DFT results

We ran r2SCAN+rVV10 on Th3TeO8 (space group No. 8) and found that its net spin moment is 0.00 μB per atom.